Simulation summary

clean Si(001) 2×1, reaction H2S(g) → SH* + H* (dissociative adsorption) at facing atoms of two dimer rows (bare Si and bare Si), 2.36 nm² cell by HSE06-D3(BJ)//r2SCAN+rVV10 (remark: r2SCAN+rVV10 missed its lab check on barriers; a state with two lone dangling bonds may have a lower, spin-polarized form) -> activation barrier (from the adsorbed state) 0.29 eV, transition-state energy (relative to the separated reactants) -0.80 eV, reverse barrier 1.60 eV
SiO2(101) (α-cristobalite, 4.9 single silanols/nm²), reaction O-GaEt2* + N2O → O-GaEt(OEt)* + N2 (oxidant's insertion; following O-H* + GaEt3 → O-GaEt2* + C2H6; the grafted Ga is bonded to one O and one OH of the surface), 1.63 nm² cell by r2SCAN+rVV10 (remark: not checked against measurements) -> activation barrier (from the adsorbed state) 1.85 eV, transition-state energy (relative to the separated reactants) 1.59 eV, reverse barrier (from the adsorbed products) 4.88 eV, overall barrier (largest rise from any state to a later one, desorption included) 1.85 eV